First-principles data

compound & space group & functional & result \\
\hline
ordered Sn$_{0.5}$Ge$_{0.5}$O$_{2}$ & Cmmm & HSE06@PBE & calculated bandgap 2.76 eV \\
Au$_{2}$AgIn & P3m1 & LDA & average Fermi velocity 10.45 10⁵ m/s \\